Calculated properties

crystal, space group, functional, energy relative to the composition-weighted average of Ca2BiAsO6 and Ca2BiPO6 in their Cmc21 forms [meV/atom]
monoclinic Ca4Bi2AsPO12, "Cm, monoclinic", OFR2, 1.099